Simulation summary

[PBEsol on HSE06 geometries] rutile SnO2, (V_O + V_Sn) complex, charge -1, spin 1/2, about C1 symmetry, nucleus: Sn with 6 O at 1.93 to 2.13 Å, 2.09 Å from the atom with the most spin (remark: the isotropic part lacks core polarization): isotropic ¹¹⁹Sn hyperfine coupling constant A_iso = 219 MHz, anisotropic ¹¹⁹Sn hyperfine coupling constant b (A∥ = a + 2b) = 4.87 MHz